Calculated properties

KScO2 [R-3m, no. 166] by DFT-HSE06 → E_form -2.86 eV per atom
MgPdF6 [R-3] by DFT-PBE → mass density 3.89 g/cm3, decomposition energy (negative if stable) -63 meV per atom, atomization energy per atom 3.64 eV per atom; vs observed: density 4.21 g/cm³ (LiSbF6 type, X-ray)